{"compound": "Au", "space_group": "Fm-3m", "system": "Nb on Au's site", "method": "r2SCAN + defect scattering theory", "remark": "its electronic state is unsure", "Δρ0/c in the dilute limit [μΩ cm per at.%]": 16.5}
{"compound": "nickel monosilicide", "space_group": "Pnma", "system": "substitutional F (F_Ni) in the off-centre configuration", "method": "RPBE + defect scattering theory", "remark": "not checked against measurements", "Tr(Δρ0)/(3c) (c → 0) [μΩ cm per at.%]": 17.6}